According to r2SCAN, AgGa11Sn (No. 12) has a DOS(EF) (with SOC) of 0.36 per eV per atom.

According to r2SCAN, Y2AuSn (P21/m) has a DOS(EF) (with SOC) of 0.72 per eV per atom.

At the r2SCAN level, C3Hf4In (No. 194) shows a DOS(EF) (with SOC) of 0.19 per eV per atom.

According to r2SCAN, GdYbAg2 (Fm-3m) has a DOS(EF) (with SOC) of 1.44 per eV per atom.

According to r2SCAN, Ni15PtZn4 (No. 123) has a DOS(EF) (with SOC) of 0.78 per eV per atom and an atomization energy per atom with SOC of 4.08 eV atom⁻¹.

According to r2SCAN, Bi2Li3Nd (No. 164) has a DOS(EF) (with SOC) of 0.09 per eV per atom.

At the r2SCAN level, Nb4Sb2Si (No. 140) shows a DOS(EF) (with SOC) of 0.60 per eV per atom.

At the r2SCAN level, LaRhIrSi2 (I-4m2) shows a DOS(EF) (with SOC) of 0.37 per eV per atom and an atomization energy per atom with SOC of 6.09 eV atom⁻¹.

According to r2SCAN, La2MgNi4Sb3 (No. 115) has a DOS(EF) (with SOC) of 0.56 per eV per atom.

According to r2SCAN, HfNbTa3 (No. 63) has a DOS(EF) (with SOC) of 1.32 per eV per atom and an atomization energy per atom with SOC of 6.91 eV atom⁻¹.

According to r2SCAN, CaAu6Zn (P4/mmm) has a DOS(EF) (with SOC) of 0.34 per eV per atom.

At the r2SCAN level, IrMgRuTi (No. 216) shows a DOS(EF) (with SOC) of 0.68 per eV per atom and an atomization energy per atom with SOC of 5.33 eV atom⁻¹.